Crystal, Space group, System, Theory, Result, measured
monoclinic NbNO2F6, C2/m, P = 1 GPa, optPBE-vdW, V/N 13.3 A^3/atom, -
Ti4RuAu, P4/mmm, +1.2% uniaxial strain along [001], DFT (PBEsol), D(E) averaged from about 0.2 eV below to about 0.2 eV above E_F 0.605 states/eV per atom; uniaxial stress (tension positive) 1.359 GPa, -
orthorhombic Mg3As2O8, Cmce, -, PET-OMat-S (machine-learned potential), V/N 11.2 A^3/atom, -
B8 AlAs, -, +2% biaxial (0001) strain at constant perpendicular cell length, hybrid DFT (HSE06), theoretical band gap 0.00 eV, unstrained AlAs (phase not stated): band gap 2.2 eV (at 0 or 4 K)